crystal & symmetry & case & method & remark & result \\
\hline
w-AlN:Lu with Lu at 33.3% of cation sites & - & (0001) film at -2% biaxial strain, one quasi-random Al32Lu16N48 cell, single domain & PBEsol & the same calculation in r2SCAN+rVV10 missed its lab check & piezoelectric strain coefficient d$_{33}$,f of a clamped thin film, normal to the film plane 6.56 pm/V \\
wurtzite GaN & P6$_3$mc & $\mathrm{Si_{N}}$, net spin 2 μB at charge +1 and 1 μB at charge 0 & HISS & one charge is never the lowest (negative U); the same atoms are lower as another defect; such values missed their lab check & vertical emission energy for recombination of a conduction band electron with the defect in charge state +1 1.91 eV; E$_{opt}$ (vertical), electron photoionization to the conduction band from charge 0 3.11 eV; classical (Franck-Condon) emission energy for radiative hole capture at charge 0 0.95 eV; vertical photoionization energy for hole emission from charge state +1 2.15 eV \\
cleavage of the In–N bond by HF in water for the In(OH)$_2$(H$_2$O)-NHIn(OH)$_2$(H$_2$O) cluster model of InN & - & 3 further explicit waters, etchant at 1 mol/L, a path on which the metal first binds the new group & B3LYP-D4/C-PCM & this method missed its lab check; the metal has fewer neighbors than in many solids, so may react far more easily than its film; the metal may hold too few waters; ωB97M-V's barriers on metals are below measured ones; forms with a further bridge, which can be much lower, were left out & ΔG at 25 °C from the lower to the upper of the two points defining the ωB97M-V barrier 78.1 kJ/mol \\
HF-induced Ge-Ge bond breaking in GeF$_3$-GeH$_3$ (a germanium cluster model) in water & - & 3 further explicit waters, etchant at 1 mol/L, an alternative to the lowest path found, associative path & r2SCAN-D4/SMD//B3LYP-D4 & this method missed its lab check; ωB97M-V's barriers for Ge and SiGe are far above those from measured etch rates & Gibbs energy of activation at 25 °C taken as the largest increase from the reactants or any preceding minimum 158.7 kJ/mol \\
Si(100)-(2×1), with one H on each dimer atom & - & etch step (*Si)2(*SiH)SiH + CF2(g) → (*Si)(*SiH)SiH-CF2-*Si (CF2 inserting into the Si-Si back bond), 1.18 nm² cell & r2SCAN+rVV10 & - & length of the new Si-C bond in the product (shorter of two) 1.90 Å; length of the new Si-C bond in the product (longer of two) 1.96 Å \\
Ru(C2H5)Cp(CO) adsorbed on Ru(0001) & - & - & RPBE//rev-vdW-DF2 & the same calculation in rev-vdW-DF2 missed its lab check; some starts fell apart, so it may be short-lived & energy of formation from Ru(s), CH$_4$(g), H$_2$O(g) and H$_2$(g) 9.98 eV \\
gas-phase reaction Si(CH3)3(NHSi(CH3)3) + Si(NH2)(OSiH3)3 → Si(CH3)3(NHSi(OSiH3)3) + Si(CH3)3(NH2) & - & second reactant: a molecular model of an amino group on oxide; surface modeled: silicon oxynitride & r2SCAN-D4//ωB97X-D3(BJ) & not checked against measurements & H(products) − H(reactants) at 298 K -6.2 kJ/mol \\
interstitial H in amorphous InGaZnO4 (cooled at 3 K/ps) & - & 168-atom sample no. 5 & r²SCAN & a learned potential made the glass; not checked against measurements & mean relative energy of all O-site configurations vs. the lowest-energy structure found, charge +1 0.75 eV; σ$_E$ over all O sites, q = +1 0.34 eV \\
monoclinic Ga$_2$O$_3$ & - & $\mathrm{C_{O}}$-$\mathrm{C_{O}}$, charge -1, spin 1/2, on the O site with 3 Ga at a mean 1.87 Å and the O site with 3 Ga at a mean 1.87 Å, about C2h symmetry, nucleus: Ga with 3 O at 1.85 to 1.87 Å and 1 C at 1.99 Å, 1.99 Å from the atom with the most spin, mean of 4 alike & r2SCAN on HSE06 geometries & - & C$_Q$(⁶⁹Ga) -21.1 MHz; net spin within the atom's Voronoi cell 0.066 electrons \\
HfZrO$_4$ & Pc & $\mathrm{O_{i}}$-$\mathrm{O_{i}}$, polar orthorhombic phase, Hf and Zr in alternate (001) planes, charge 0, on the O site with 2 Zr at 2.04 to 2.16 Å and 1 Hf at 2.13 Å & r²SCAN & such values missed their lab check, which had only other elements & initial-state shift in Zr 3d core-electron binding energy (ΔCEBE) from its perfect-crystal value, for a single atom 1.6 Å from the defect center -0.13 eV; initial-state shift in Zr 3d core-electron binding energy (ΔCEBE) from its perfect-crystal value, for a single atom 2.7 Å from the defect center -0.01 eV; initial-state shift in Zr 3d core-electron binding energy (ΔCEBE) from its perfect-crystal value, for a single atom 3.5 Å from the defect center -0.07 eV \\
amorphous multicomponent oxide with In, Ga and Zn cations in a mole ratio of 4:1:1 & - & O atom (bonded to 4 In; 3.24 Å from the defect) at an O vacancy holding two H (charge +2; as one H on metal and a hydroxyl; the missing O was bonded to 4 In; nearest metals In at 2.1 Å, In at 2.2 Å, In at 2.3 Å, In at 2.7 Å and In at 3.6 Å) & r²SCAN & not checked against measurements; a learned potential made the glass; includes a lasting rearrangement of the glass; without the cell's charged background, about 0.2 eV higher per unit of positive charge; with the core hole its sign may differ & initial-state O 1s binding energy relative to the average for oxygen in the defect-free film 0.19 eV; initial-state ΔBE(O 1s) vs. the same atom without the defect 0.36 eV \\
interstitial F in a stack of orthorhombic Hf0.5Zr0.5O2 between TiN(111) electrodes & - & 1.1 Å from the electrode's outer plane at interface 1, 6.3×10¹³ per cm² & r²SCAN & one site in one model; the oxide holds a little charge at the Fermi level; only its sign was checked against measurements & ΔSBH for electrons (positive = increase in effective work function) -0.01 eV \\
wurtzite AlN & P63mc & interstitial Ni, charge +2, 2 unpaired electrons, no free-carrier scattering, 1e20 defects/cm³ & PBEsol (partly with r2SCAN force constants) + T-matrix and Boltzmann transport & the same calculation in r2SCAN missed its lab check on dopants that give free carriers; the defect's scattering is probably a little low; leaves out scattering by the defect's spin or reorientation & average phonon-defect scattering rate at 2 THz 0.95 ns⁻¹; average phonon-defect scattering rate at 3 THz 6.5 ns⁻¹; average phonon-defect scattering rate at 4 THz 35 ns⁻¹; average phonon-defect scattering rate at 6 THz 160 ns⁻¹; average phonon-defect scattering rate at 8 THz 120 ns⁻¹; average phonon-defect scattering rate at 12 THz 140 ns⁻¹ \\
hydroxylated (0001) surface of α-Al$_2$O$_3$ with a bridging OH density of 15.3 nm⁻² & - & surface O atom (bonded to H and 2 Al, and to Mg of the adsorbate; donating 2 H bonds to O; 0.1 Å above the adsorbate-free surface's top heavy atom; one of 2 alike) beside intact adsorbed MgCp2, coverage 0.73 per nm² & PBEsol ΔSCF on r2SCAN+rVV10 geometries & its lab check passed, but had no case like this; partly dissociated, with a bond stretched by over 18% & O 1s core-electron binding energy (CEBE) from the adsorbate-free substrate's vacuum level on a scale anchored to one measured line 535.94 eV; O 1s relative binding energy (substrate line set to zero) 1.60 eV \\
isolated slab with 6 metal-atom layers built from bulk ferroelectric Pca21 ZrO$_2$ in the (001) orientation & - & polar axis c, with 4 H2O taken up on each face per 27 Å² cell, faces named by its polarization as cut & r2SCAN+rVV10 & not checked against measurements; the film left that phase as it relaxed, and what it became depends on the search & average cation Bader charge in cation layer 1 (counted from the positive polar surface) 2.70 e; average cation Bader charge in cation layer 2 (counted from the positive polar surface) 2.68 e; average cation Bader charge in cation layer 3 (counted from the positive polar surface) 2.68 e; average cation Bader charge in cation layer 4 (counted from the positive polar surface) 2.68 e; average cation Bader charge in cation layer 5 (counted from the positive polar surface) 2.68 e; average cation Bader charge in cation layer 6 (counted from the positive polar surface) 2.70 e \\
VF$_5$ & Pnma & - & rev-vdW-DF2 & not checked against measurements; has imaginary modes & enthalpy of formation at 298 K from solid V and F$_2$ gas at 1 bar (harmonic approximation) -2.763 eV per atom \\
GaAs(100)-(2×2), ending in As dimers with one H each & - & band of the bend of AsH bonded to As and two Ga (the higher in wavenumber of 2 such; 4 modes per cell), 1.3 nm² cell & r2SCAN+rVV10 & - & intensity-weighted mean harmonic frequency 630 cm-1; harmonic frequency with H replaced by D 449 cm-1 \\
one Pd-for-Si substitution 4.4 Å deep in tetragonal MoSi$_2$(112) with Si termination & - & - & r2SCAN+rVV10 on rescaled rev-vdW-DF2 geometries & the same calculation in rev-vdW-DF2 missed its lab check on pure metals & Pd-for-Si substitution energy vs. solid palladium and silicon 2.44 eV \\
isolated neutral Co–Ag atom pair & - & lowest electronic state found, relative to the separate atoms & scalar-relativistic r2SCAN & not checked against measurements & pair potential V(r) at r = 0.3 Å 8082.3 eV; pair potential V(r) at r = 0.35 Å 5431.9 eV; pair potential V(r) at r = 0.4 Å 3773.8 eV; pair potential V(r) at r = 0.45 Å 2710.6 eV; pair potential V(r) at r = 0.5 Å 1989.0 eV; pair potential V(r) at r = 0.6 Å 1045.8 eV \\
thermal ALD of NiAl on Al/Ni-terminated NiAl(110) from Ni(CH2CHCH2)Cp, then AlI3, then H2 & - & doses: 10 Pa for 2 s then 100 Pa for 10 s then 100 Pa for 10 s, with 5 s purges & a mean-field microkinetic model on r2SCAN+rVV10//rev-vdW-DF2 (worse than guessing on published processes) & this model missed its lab check; the model has no sink for the precursor's carbon, so any that stays limits growth; self-limited growth, off the film's composition, with solid C favoured & net Al atom uptake per ALD cycle at 300 °C 0.22 atoms/nm²; net Ni atom uptake per ALD cycle at 300 °C 0.64 atoms/nm² \\
Cp adsorbates on Al$_3$Ta(110) with Al termination & - & 1.4 nm² cell & RPBE//rev-vdW-DF2 & not checked against measurements & average formation energy per adsorbed species at 0.7 per square nanometre, relative to CH$_4$ and H$_2$ in the gas phase 6.17 eV; average formation energy per adsorbed species at 1.4 per square nanometre, relative to CH$_4$ and H$_2$ in the gas phase 6.22 eV; average formation energy per adsorbed species at 2.2 per square nanometre, relative to CH$_4$ and H$_2$ in the gas phase 6.32 eV; average formation energy per adsorbed species at 2.9 per square nanometre, relative to CH$_4$ and H$_2$ in the gas phase 6.62 eV; average formation energy per adsorbed species at 3.6 per square nanometre, relative to CH$_4$ and H$_2$ in the gas phase 6.80 eV; average formation energy per adsorbed species at 4.3 per square nanometre, relative to CH$_4$ and H$_2$ in the gas phase 7.06 eV \\
gaseous hydrogen cyanide (HCN) & - & C atom (bonded to H and N), isolated molecule & RPBE ΔSCF on r2SCAN+rVV10 geometries & - & C 1s ionization potential (IP, relative to vacuum, aligned to one experimental line) 293.36 eV; ΔBE(C 1s) vs. gas-phase CH$_4$ (reference C bonded to 4 H) 2.52 eV \\
the reactant complex of the gas-phase oxidative addition RhCl(CO)2 + CH3CH2I → Rh(C2H5)ClI(CO)2 & - & singlet & PBE0-D3(BJ)//ωB97X-D3(BJ) & not checked against measurements & relative enthalpy at 298 K (vs. separated reactants) -103.1 kJ/mol \\
the aqueous cleavage of the Sn-O bond of Sn(OH)3-OSi(OH)3 (a cluster model of a silicate of Sn) by OH⁻ & - & 3 further explicit waters, etchant at 1 mol/L, hydrolysis & ωB97M-V/SMD//B3LYP-D4 & this method missed its lab check; includes the metal's uptake of water; the metal may hold too few waters; forms with a further bridge, which can be much lower, were left out & ΔG of the reactant complex vs. separated reactants (25 °C) -103.1 kJ/mol; G(product complex) − G(separated reactants) at 25 °C -81.7 kJ/mol \\